We ran optB88-vdW//rev-vdW-DF2 on the reaction SiClI* → SiI* + Cl* on Si-terminated tetragonal WSi2(112) (remark: the same calculation in rev-vdW-DF2 missed its lab check) and found that its activation barrier from the adsorbed reactant is 0.32 eV.

We ran rev-vdW-DF2 on the reaction NHN* → NH* + N* on Ir(211) (remark: this method missed its lab check) and found that its activation barrier from the adsorbed reactant is 0.59 eV.

We ran rev-vdW-DF2 on the reaction Mo(NH3)Cl5* → MoCl5* + NH3* on Mo/N-terminated β-Mo2N(001) (remark: this method missed its lab check; only an estimate, as no saddle converged) and found that its activation barrier from the adsorbed reactant is 0.45 eV.

When the reaction Ir(CH3C(O)CHC(CH2)O)* → Ir* + CH3C(O)CHC(CH2)O* on Si-terminated IrSi(011) (axes b < a < c) is calculated with RPBE//rev-vdW-DF2 (remark: the surface itself rearranges; the barrier may be too low, as DFT didn't follow the whole path; DFT didn't follow the whole path), the activation barrier from the adsorbed reactant is 0.85 eV.